Simulation summary

compound, symmetry, method, Heyd–Scuseria–Ernzerhof (HSE06) energy gap Eg [eV]
cesium mercury oxide Cs2HgO2, I4/mmm, DFT-HSE06, 3.44
scheelite-type cesium pertechnetate, I4_1/a, DFT-HSE06, 5.02